Simulation summary

Compound & Symmetry & Theory & Remark & Highest optical phonon frequency at Γ [cm-1] \\
\hline
AsCuSeTe & R3m, rhombohedral & PET-MAD-S 1.6 (machine-learned potential) & without LO-TO splitting & 212 \\
Se3Sr4 & R-3m, rhombohedral & GGA-PBEsol & without LO-TO splitting & 168 \\
AgCu2Ga5 & Cm & PET-OMat-S (machine-learned potential) & without LO-TO splitting & 204 \\
MgCdPb2O4 & Pmm2 & SevenNet-0+D3(BJ) (machine-learned potential) & doubtful: it relaxed to a cell whose proportions differ from the given one's by over 8%; without LO-TO splitting & 510 \\